* transition state in the aqueous cleavage of the Si-Cl bond of Si(OSiH3)3-Cl (a cluster model of SiO2 with leftover Cl) by water, 3 further explicit waters, in pure water, direct path with no adduct; at this point: Si-O forms, Si-Cl breaks and 2 H transfers: B3LYP-D4/C-PCM Si-Cl distance (bond to the leaving group) 2.179 Å, magnitude of the imaginary frequency 146 cm-1, Si-O distance (forming bond) 2.351 Å, angle between the forming bond and the bond to the leaving group 179 degrees